Computed values

Within r²SCAN, AgScGe(101̄0) surface (P6̄2m, hexagonal) (9.8 Å film) is found to have a γ_surf of 1.52 J/m^2. Within PET-MAD-S 1.6 (machine-learned potential), CaI₂(001) surface (Pnnm, orthorhombic) (13.7 Å film) is found to have a γ_surf of 0.30 J/m^2. Within MACE-MPA-0 (machine-learned potential), CaB₆(110) surface (Pm3̄m, cubic) (5.8 Å film) is found to have a γ_surf of 2.41 J/m^2. ilmenite SnZnO₃(0001) surface (19.1 Å film) was studied in rigid-ion Morse (force field), where its γ_surf equals 0.87 J/m^2. Within PBEsol, B11 CuTi(001) surface (17.5 Å film) is found to have a γ_surf of 2.72 J/m^2. ZnP₂O₆(001) surface (C2/c, monoclinic) (4.7 Å film) was studied in PW91 (remark: doubtful: it includes the strain energy of another functional's geometry), where its γ_surf equals 0.89 J/m^2. Within rev-vdW-DF2, the (001) surface of FePtSi2 (P21) (9.4 Å film) (remark: doubtful: it includes the strain energy of another functional's geometry) is found to have a γ_surf of 1.80 J/m^2. As measured, Cu (Fm-3m) has a mean surface energy of 1.65 J/m². Within SevenNet-0 (machine-learned potential), fcc Cu(110) surface (8.9 Å film) is found to have a γ_surf of 1.57 J/m^2. The (100) surface of HfTiGe2Si2 (C2) (8.7 Å film) was studied in PET-OMat-S (machine-learned potential), where its γ_surf equals 1.40 J/m^2. Within PBEsol, Ti₂N(112̄0) surface (R3̄m, rhombohedral) (6.0 Å film) is found to have a γ_surf of 2.96 J/m^2. Within PBE, the (11-20) surface of Zn3SeTe2 (P3m1) (6.4 Å film) is found to have a γ_surf of 0.26 J/m^2. Within PBEsol, the (100) surface of FeCoNi (I4mm) (4.9 Å film) is found to have a γ_surf of 2.80 J/m^2. Within SevenNet-0 (machine-learned potential), ZrHf₂C₃(101̄0) surface (P3̄m1, trigonal) (11.3 Å film) is found to have a γ_surf of 3.61 J/m^2. Within PBE, the (001) surface of GeSiO4 (P-421m) (11.1 Å film) (remark: doubtful: it includes the strain energy of another functional's geometry) is found to have a γ_surf of 2.26 J/m^2. Within PET-OMAD-S (machine-learned potential), WSiGe(010) surface (Cmmm, orthorhombic) (11.9 Å film) is found to have a γ_surf of 1.91 J/m^2. Within PBE, rock-salt SnSe(110) surface (10.5 Å film) (remark: doubtful: it includes the strain energy of another functional's geometry) is found to have a γ_surf of 0.35 J/m^2.